crystal  space group  case  method  remark  cell spin magnetic moment [Bohr magnetons]  maximum local spin moment [Bohr magnetons]
strontium scandium oxide Sr3Sc4O9  R3  Y incorporated on the Sr sublattice (site 3 of 3), 1 in 6  DFT-PBEsol  -  1  0.071
Zn3V2O8  Cmce  Sn substituting for V, 1 in 4  DFT-PBEsol  doubtful: the moment doesn't fit the electron count, so bands are partly filled on this k-mesh  0.610  0.116
hexagonal InGaO3  P6_3/mmc  Mo incorporated on the Ga sublattice, 1 in 6  DFT-r2SCAN  doubtful: the moment doesn't fit the electron count, so bands are partly filled on this k-mesh  2.875  1.634
SnGe2C  P-6m2  neutral vacant Sn site, 32-atom cell  r²SCAN+D3(BJ)  doubtful: the moment doesn't fit the electron count, so bands are partly filled on this k-mesh  1.394  0.304